gaseous LaH(iPr)2⁺, doublet, cation of: hydridodiisopropyllanthanum
functional: ωB97X-D3(BJ)
La–H distance (center to ligand): 2.082 Å
min. La-C distance (centre to ligand): 2.371 Å
center-to-ligand d_max(La–C): 2.733 Å
carbon–lanthanum–carbon angle: 99 °
narrowest C–La–H angle: 98 °
θ_max(C–La–H): 115 °